Crystal & Space group & System & Functional & Remark & Result \\
\hline
gallium nitride (GaN) & - & Vac$_{Ga}$ center, overall spin moment 3 μB when the defect charge is 0, 2 μB when it is -1 & hybrid DFT (HSE06) & the spin is unsure & mass-weighted displacement ΔQ between the charge states (0/-1) 1.74 amu^½ Å; largest displacement of an atom between the charge states (0/-1) 0.08 Å \\
sapphire (alumina) & - & S$_{O}$ center, spin-polarized, total moment 1 μB at charge state +3 and 0 μB at charge state +2, not the lowest-energy structure but a metastable one at charge state +2 & DFT (r2SCAN) & it has rearranged away from the named sites; one charge is never the lowest (negative U) & mass-weighted displacement ΔQ between the charge states (+3/+2) 6.50 amu^½ Å; largest displacement of an atom between the charge states (+3/+2) 0.79 Å \\
β-Si3N4 & P63/m & Se on N's site, on the N site with 3 Si neighbours at a mean 1.73 Å, net spin 1 μB at charge 0 and 0 μB at charge -1 & HISS & one charge is never the lowest (negative U) & mass-weighted displacement ΔQ between the charge states (0/-1) 2.25 amu^½ Å; largest displacement of an atom between the charge states (0/-1) 0.38 Å \\
monoclinic hafnium oxide & P2$_{1}$/c, #14 & O$_{i}$ center, overall spin moment 0 μB when the defect charge is 0, 1 μB when it is -1 & DFT (r2SCAN) & one charge is never the lowest (negative U) & mass-weighted displacement ΔQ between the charge states (0/-1) 6.80 amu^½ Å; largest displacement of an atom between the charge states (0/-1) 1.00 Å \\
silicon (Si) & - & nearest-neighbor F$_{i}$–Au$_{Si}$ pair, overall spin moment 2 μB when the defect charge is 0, 1 μB when it is -1 & DFT (r2SCAN) & it has rearranged away from the named sites; the spin is unsure & mass-weighted displacement ΔQ between the charge states (0/-1) 7.43 amu^½ Å; largest displacement of an atom between the charge states (0/-1) 0.84 Å \\
4H-SiC & P63mc & Os on Si's site, on the quasi-cubic site of Si, net spin 1 μB at charge +1 and 0 μB at charge 0, in a metastable form at charge 0 & DFT (r2SCAN) & - & mass-weighted displacement ΔQ between the charge states (+1/0) 0.51 amu^½ Å; largest displacement of an atom between the charge states (+1/0) 0.03 Å \\
α-quartz SiO2 & P3221 & As on Si's site next to interstitial H, net spin 0 μB at charge +2 and 1 μB at charge +1 & DD-r2SCAN & it has rearranged away from the named sites; one charge is never the lowest (negative U); the pair isn't bound at some charges & mass-weighted displacement ΔQ between the charge states (+2/+1) 5.67 amu^½ Å; largest displacement of an atom between the charge states (+2/+1) 0.84 Å \\
IGZO (InGaZnO$_{4}$) & P2/m, #10 & Zn$_{In}$ center, ordered-cation cell, In site, coordination number 6 (O), d$_{avg}$ = 2.19 Å, M = 1 μB (q = 0), M = 0 μB (q = -1), metastable at q = -1 & HISS & - & mass-weighted displacement ΔQ between the charge states (0/-1) 4.06 amu^½ Å; largest displacement of an atom between the charge states (0/-1) 0.26 Å \\